Calculated properties

crystal  symmetry  case  functional  calculated bandgap [eV]
monoclinic Ba3Mg2As4  C2/m, no. 12  pressure: 1.5 GPa  optB86b-vdW  0.00
orthorhombic YScInN3  Imm2, no. 44  (001) biaxial strain, ε = -0.5%  RS-DDH  2.01